Calculated properties

1. K5AgO2Te in P4/mmm: WC calculated smallest direct gap 1.670 eV
2. GeSiO4 in I41md, +3% biaxial strain in the (001) plane, other dimensions held: PBEsol energy relative to the unstrained cell 22.16 meV/atom, mean in-plane stress, positive in tension 12.34 GPa